Na₂SrO₂ in P-3m1, no. 164 / r2SCAN / theoretical minimum direct band gap 3.396 eV
Na₂Li₂CaBi₂ in R-3m, no. 166, (11-20) surface plane, 9.9 Å thick layer / HSE06 / theoretical minimum direct band gap 1.003 eV
InGa₄As₅ in Cm, no. 8, (010) surface plane, 4.1 Å thick layer / HSE06 / theoretical minimum direct band gap 2.391 eV [experiment: Ga0.8In0.2As (alloy, F-43m): band gap = 1.13 eV (film, 300 K, direct, epitaxial single crystal on (100) GaAs, n = 1e17 to 1e18 cm-3, electroreflectance)]
CaTi₂WO₈ in C2/m, no. 12, (100) surface plane, 10.5 Å thick layer / PBEsol / theoretical minimum direct band gap 1.947 eV
SrGa₂Si₂ in P-3m1, no. 164, (11-20) surface plane, 4.2 Å thick layer / HSE06 / theoretical minimum direct band gap 1.153 eV
Sr₂MgS₃ in P-3m1, no. 164, (10-10) surface plane, 7.0 Å thick layer / PBEsol / theoretical minimum direct band gap 2.232 eV
PtSnS in Pca21, (100) surface, 12.2 Å film / HSE12 / theoretical minimum direct band gap 0.850 eV
Ba₂GaSnAs in P2₁/m, no. 11, (100) surface plane, 15.0 Å thick layer / r2SCAN (remark: doubtful: the gap is so narrow that the bands may be crossed or inverted) / theoretical minimum direct band gap 0.366 eV